Computed values

When SbB3N4 (space group P-6m2) is calculated with LDA, the density of states within about 0.2 eV of the Fermi level is 0.278 states/eV per atom.